First-principles data

2H-AlP by MACE-MPA-0+D3(BJ) (machine-learned potential) -> V/N 20.2 A^3/atom
wurtzite CdSe by LDA -> formation enthalpy -0.53 eV atom⁻¹; vs experiment: formation enthalpy = -32.6 kcal/mol (300 K)
ZnCa2N2 [I4/mmm], (001)-plane biaxial strain: +0.8% by PBEsol -> εzz (z normal to the (001) plane) -0.287 %
NiMo2TiGe8 [Pm] by PBE -> formation enthalpy -0.14 eV atom⁻¹
ZnGaScO4 [R3m] by r2SCAN -> calculated energy gap 2.91 eV
WTeMo2O12 [I4mm] by PBEsol -> calculated energy gap 0.80 eV
GeS [R3m] by PBEsol (remark: without LO-TO splitting) -> ω_max(Γ) 160 cm-1
ReMoS4 [Pm], uniaxial [100] strain of -1% by r2SCAN -> density of states within about 0.2 eV of the Fermi energy 0.494 states/eV per atom
Cu4Au3 [Imm2] by PBE (remark: doubtful: it includes the strain energy of another functional's geometry) -> formation enthalpy 0.00 eV atom⁻¹
GaInO3 [Cm], ε_biax = -2.4% in the (010) plane, all other strains zero by PBEsol -> elastic strain energy 13.10 meV/atom, avg. in-plane stress (+ = tension) -7.592 GPa
Ni2EuGe2 [I4/mmm], uniaxial [110] strain of -1.5% by PBE -> V/N 17.1 A^3/atom
GaAl4P5 [R3m] by PBEsol -> orientationally averaged effective hole mass (harmonic average) 0.316 m_e
simple cubic Bi by r2SCAN -> density of states within about 0.2 eV of the Fermi energy 0.548 states/eV per atom, Fermi velocity averaged over the Fermi surface 17.18 10⁵ m/s
2H-BaMnO3 [P63/mmc] by LDA (VWN) (remark: not the ground state) -> calculated energy gap 0.00 eV
SnZn2GeO6 [R3], (0001)-plane biaxial strain: +2% by optB88-vdW -> calculated smallest valence-to-conduction band gap at the same k-point 1.532 eV
AlGaLi2O4 [C2/m], (001)-plane biaxial strain: +3% by PBEsol -> elastic strain energy 11.42 meV/atom, avg. in-plane stress (+ = tension) 6.683 GPa
ThCr2Si2-type Cu2BaS2 by r2SCAN -> G_VRH 31.99 GPa, Young's modulus (Voigt–Reuss–Hill average) 83.67 GPa, elastic constant C11 140.0 GPa, elastic constant C12 26.78 GPa, elastic constant C13 49.49 GPa
CSi3 [R3] by PET-OMAD-S (machine-learned potential) -> formation enthalpy 0.18 eV atom⁻¹
ordered NaBr0.75Cl0.25 [Pm-3m] by PBE -> density 2.885 g/cm3, average distance from each atom to its closest neighbor 2.978 Å, unit cell dimension a 5.956 Å, average distance from the Na site to its 6 nearest neighbors 2.978 Å
ordered Si0.5Ge0.25Sn0.25 [P3m1], (11-20)-plane biaxial strain: +1.6% by r2SCAN -> calculated energy gap 0.00 eV
YGa4InN6 [Cm] by HSE06@PBE -> calculated energy gap 2.36 eV
SiC [Pmma] by LDA -> density of states within about 0.2 eV of the Fermi energy 0.229 states/eV per atom, Fermi velocity averaged over the Fermi surface 7.465 10⁵ m/s
Ni2NBr [P3m1] by PET-OMat-S (machine-learned potential) -> V/N 14.4 A^3/atom
WGe2SiO8 [Cmm2] by LDA -> formation enthalpy -2.24 eV atom⁻¹
ZnCd2SSe2 [Cm], (100)-plane biaxial strain: +1% by r2SCAN -> unit cell dimension a 15.19 Å, b-axis length 4.189 Å, lattice parameter c 10.11 Å, density 5.155 g/cm3, average distance from each atom to its closest neighbor 2.509 Å, minimum first-shell coordination distance d_min of S 2.384 Å
PbFe2Ca2O7 [Cmc2_1] by r2SCAN -> largest single-site spin moment (m_max) 3.980 Bohr magnetons
ordered Mg0.25Zn0.75O [P3m1], (10-10)-plane biaxial strain: -1.5% by vdW-DF-C09 -> orientationally averaged effective hole mass (harmonic average) 0.828 m_e
spinel Lu2MgS4, (001)-plane biaxial strain: +1.2% by PBEsol -> calculated energy gap 1.82 eV
Cu7AgO4 [R-3m] by PBE (remark: doubtful: it includes the strain energy of another functional's geometry) -> formation enthalpy -0.33 eV atom⁻¹
Li2Sb2O3Te3 [R3], uniaxial [0001] strain of -3% by PET-OMat-S (machine-learned potential) -> elastic strain energy 3.479 meV/atom, σ (uniaxial, tension positive) -1.449 GPa
ordered Sc0.5Ga0.5N [R-3m] by TPSS -> calculated smallest valence-to-conduction band gap at the same k-point 2.749 eV
Zn2Mg2STe3 [Pm] by PET-OMAD-S (machine-learned potential) -> bulk modulus K 44 GPa